1. HfO₂(001) (monoclinic, clean surface), surface Hf atom (bonded to 4 O, and to O and C of the adsorbate; 0.7 Å below the adsorbate-free surface's top heavy atom) beside reacted AlMe2(OiPr) (split into C4H10AlO (on Hf and O) and CH3 (on Hf)), surface coverage 0.95 nm⁻²: r2SCAN ΔSCF on r2SCAN+rVV10 geometries (remark: its lab check passed, but had no case like this; the surface is metastable, as it has a lower form; its calibration, in a metal, may not carry over; other products may be lower; less sure for a transition metal in a compound) core-level Hf 4f7/2 binding energy (from the vacuum level of the adsorbate-free surface, calibrated to one measured line) 22.15 eV